DFT results

electron-impact ion-pair formation from gas-phase CH2SH yielding CH2⁺ and SH⁻, parent molecule: sulfanylmethyl radical / ωB97M-V//ωB97X-D3(BJ) (remark: not checked against measurements) / thermochemical threshold energy at 0 K 11.88 eV
β-Mo2N(001) surface reaction H2O(ad) + Cl(ad) → HCl(ad) + OH(ad) (Mo/N termination) / r2SCAN+rVV10//rev-vdW-DF2 (remark: not checked against measurements) / reaction energy (each species adsorbed separately) 1.43 eV
bare Cu(111) slab, C atom (bonded to 3 H and Al; one of 2 alike) of intact adsorbed AlMe2Cl, coverage 1.14 × 10¹⁴ cm⁻² / r2SCAN on r2SCAN+rVV10 geometries / Bader charge of C (ground state) -0.73 e / Bader charge of C (with the core hole, counting its charge) -1.37 e / adsorbate's gain of Bader electrons with the core hole (which overstates the charge transfer) 0.47
transition state for gas-phase ligand exchange between CrO2Cl2 and AlH3 to give CrH(O)2Cl and AlH2Cl, reaction path with 2S+1 = 1 / ωB97X-D3(BJ) / Cr-Cl distance (breaking bond) 2.17 Å / Cr-Cl Mayer bond order (breaking bond) 0.88 / Al-H distance (breaking bond) 1.60 Å / Al-H Mayer bond order (breaking bond) 0.87 / Cr-H distance (forming bond) 2.79 Å / Cr-H Mayer bond order (forming bond) 0.08
(100) surface of TiN, initially bare, with 2.8 oxygen atoms added per square nanometer, recoil ejection of TiO from the surface, 0.71 nm² cell, 0 K, initial velocity along the outward normal given to the whole TiO unit, which is anchored by 5 Ti-N bonds and whose Ti sits 1.65 Å below the top atom / r2SCAN molecular dynamics (remark: not checked against measurements; the threshold for a recoil of one of its atoms alone could be quite different) / threshold recoil energy 7.29 eV / ratio of the threshold recoil energy to the frozen-atom removal energy 0.98
one H sitting in an O vacancy of amorphous In-Ga oxide having In:Ga = 1:5, averaged over sites / DD-PBE0 (remark: a learned potential made the glass; not checked against measurements; some of its traps are shallow in r2SCAN, and may ionise in a larger cell) / transition level below conduction band (+1/-1) 0.13 eV / transition level below conduction band (+1/-1, after any downhill hop at each charge) 0.03 eV
tetragonal CaCu2Si2 in I4/mmm, tetragonal, r2SCAN lattice parameters and atomic positions / PBEsol + Boltzmann transport with a constant relaxation time (remark: the same calculation in r2SCAN missed its lab check on Hall coefficients for a constant mean free path) / ordinary weak-field Hall coefficient at 295 K (negative if electron-like) (field along a) 0.347 ×10⁻¹⁰ m³/C / ordinary weak-field Hall coefficient at 295 K (negative if electron-like) (field along c) -0.398 ×10⁻¹⁰ m³/C / ordinary weak-field Hall coefficient at 295 K (negative if electron-like) (averaged over directions) 0.098 ×10⁻¹⁰ m³/C
fluorinated hexagonal wurtzite (P6_3mc) ZnO(10-10) with 11.9 F/nm², ligand transfer F* + Si(CH3)3(NMe2) → NMe2* + SiF(CH3)3, which hands NMe2 to a top Zn atom (originally bonded to 4 F and 1 O), surface area of 1.34 nm² per cell / r2SCAN+rVV10 (remark: the surface is metastable, as it has a lower form) / N-Zn distance at the transition state (a bond that the reaction forms) 1.93 Å / Si-F distance at the transition state (a bond that the reaction forms) 1.75 Å / Si-N distance at the transition state (a bond that the reaction breaks) 2.26 Å / F-Zn distance at the transition state (a bond that the reaction breaks, shorter of two) 1.99 Å / F-Zn distance at the transition state (a bond that the reaction breaks, longer of two) 2.61 Å / lower bound on the transition state's imaginary frequency 39 cm-1
anatase modification of TiO2, (112)-oriented film under -2% biaxial strain, space group C2/c, axes of the ideal anatase cell with a ≤ b, single domain, 0 K, constant strain / LDA (remark: the same calculation in r2SCAN+rVV10 missed its lab check) / mean static permittivity 42.3 / static permittivity normal to the film 51.9 / static permittivity along a 50.1 / static permittivity along b 50.1 / static permittivity along c 26.7
tetragonal TiAl3 in I4/mmm, tetragonal, In diffusing by the vacancy mechanism, Al-site substitutional–vacancy pair, vacancy also on the Al site / optB86b-vdW on r2SCAN geometries (remark: not checked against measurements; an upper bound; activation energies built on it missed their lab check) / migration barrier (within the (001) plane) 0.74 eV / upper bound on the migration barrier (in all three dimensions) 1.27 eV / top of the highest hop in which the guest moves (above the lowest guest-vacancy pair) 0.57 eV
gaseous Mo(O)HCl, name: chlorohydridooxomolybdenum / ωB97X-D3(BJ) / zero-point energy 0.275 eV
H-covered Si(001)-2×1, with one C atom as the first atom's partner in its dimer, reaction H* + H* → H2(g) (recombinative desorption) at neighbouring atoms of two dimers in one row (Si-H and Si-H), 2.36 nm² cell / HSE06-D3(BJ)//r2SCAN+rVV10 (remark: not checked against measurements) / reaction energy (to the separated products) 2.43 eV / reaction energy (to the adsorbed products, before desorption) 2.35 eV / desorption energy of the gaseous product 0.07 eV
P42/nmc tetragonal HfO2, Cd on 6.25% of cation sites, compensating O vacancies on 3.12% of O sites, stress-free, Hf30Cd2O62 SQS supercell, one configuration / HSE06 on r2SCAN+rVV10 geometries (remark: the same calculation in r2SCAN+rVV10 missed its lab check; the tetragonal cell is distorted, and is tetragonal only on average) / energy relative to the polar Pca21 phase 2.2 meV per formula unit
the aqueous equilibrium C3H5N2⁺ ⇌ C3H4N2 + H⁺, ligand, in any protonation state: pyrazole / ωB97M-V/SMD//B3LYP-D4 with no outer waters and a literature proton hydration energy (remark: this method missed its lab check; the method's mean absolute error on like measurements is 3.0 log units) / pKa at 25 °C -1.2 / standard Gibbs energy of reaction at 25 °C -6.7 kJ/mol
Zr on Ti's site in amorphous Ti42C17N41, mean over sites / r2SCAN (remark: not checked against measurements; a learned potential made the glass; sites were chosen for an easy hop of the host's atom) / barrier to hop into a neighbouring Ti vacancy 1.05 eV
monoclinic InGaZnO4 in P2/m, monoclinic, Ga(Zn)-V(Zn) pair, Ga and Zn ordered in rows, charge 0, spin 1/2, about Cs symmetry, nucleus: In with 6 O at 2.14 to 2.22 Å, 3.98 Å from the atom with the most spin / DD-PBE0 on HSE06 geometries (remark: this charge is never the stable one; the isotropic part lacks core polarization) / isotropic ¹¹⁵In hyperfine coupling a -13.1 MHz / axial ¹¹⁵In hyperfine coupling b (A∥ = a + 2b) -0.25 MHz